First-principles data

inverse spinel iron orthotitanate (Imma, no. 74) | PBE+U | energy of formation -2.32 eV per atom [expt.: Fe2TiO4 (Fd-3m): formation enthalpy = -1515 kJ/mol, or -2.2435 eV/atom (298 K)]
siderite (ferrous carbonate) (R-3c, no. 167) | RPBE | static permittivity 11.7 [expt.: static permittivity = 7 (siderite, mineral, radio to microwave frequency)]
tetragonal UB4 (uranium tetraboride) (P4/mbm, no. 127) | LAK | energy of formation -0.60 eV per atom [expt.: formation enthalpy = -58.7 kcal/mol (298 K)]
ε-Cu3Sn (Cmcm, no. 63) | LDA | energy of formation 0.00 eV per atom [expt.: Cu3Sn (phase not stated): formation enthalpy = -8 kcal/mol (298 K)]